Simulation summary

hybrid DFT (HSE06) gives NaGeNbO5 [No. 9] a theoretical energy gap of 4.74 eV.

DFT (r2SCAN) predicts that Ge2Nb2N5 [No. 164] has a density ρ of 6.25 g/cm3, a formation energy with respect to competing phases of 51 meV/atom, a cohesion energy of 5.61 eV/atom and a N(E_F) of 0.15 per eV per atom.

r²SCAN+rVV10 gives BeSiP2 [I-42d] a net magnetization of 0.00 μB/atom.

r²SCAN+rVV10 gives Po2Te3 [No. 12] a net magnetization of 0.00 μB/atom.

hybrid DFT (HSE06) predicts that Li6C3Cl2 [P21/c] has a theoretical energy gap of 3.13 eV.

DFT (r2SCAN) gives HfZr3O8 [I-42m] a cell volume per atom of 11.2 Å3/atom.

HSE06 with spin-orbit coupling where it matters, over all directions gives BaMgCdAs2 [No. 129] (carriers: both) an electron effective mass of 0.33 m0.

r²SCAN+rVV10 predicts that a (102)-oriented surface of Mg6GeSb [No. 129] has an electron work function of 3.00 eV.

DFT (r2SCAN) predicts that MgP2N4 [I-42d] has a cell volume per atom of 9.6 Å3/atom.

DFT (r2SCAN) gives BeAl2S4 [Fd-3m] an E_form of -1.23 eV/atom.

r²SCAN+D4, from the optical spectrum gives Th2Te5 [Cmcm] a free-carrier plasma energy of 3.95 eV.

DFT (r2SCAN) gives Hf6MoN7 [R-3] a density ρ of 13.15 g/cm3, a formation energy with respect to competing phases of 101 meV/atom, a cohesion energy of 7.20 eV/atom and a N(E_F) of 0.43 per eV per atom.